Calculated properties

[HISS] Ti2Ni3Si4 (space group P-3m1, No. 164): density of states within about 0.4 eV of the Fermi level = 0.287 states/eV per atom